Computed values

compound; space group; functional; remark; ΔE_f [eV per atom]
trigonal Nb-Ta-Mo compound Nb4Ta3Mo2; P-3m1; HSE06; doubtful: it includes the strain energy of another functional's geometry; 0.0
tetragonal Sr2Zn2BiSbF2; P4mm; LDA; doubtful: it includes the strain energy of another functional's geometry; -1.8